Computed values

We ran DFT (r2SCAN) on Ta4NiPt [#124] and found that its interband contribution to ε_2 at 0.5 eV is 70, its interband contribution to ε_2 at 0.75 eV is 48, its interband contribution to ε_2 at 1 eV is 40, its interband contribution to ε_2 at 1.25 eV is 40, its interband contribution to ε_2 at 1.5 eV is 34 and its interband contribution to ε_2 at 2 eV is 23.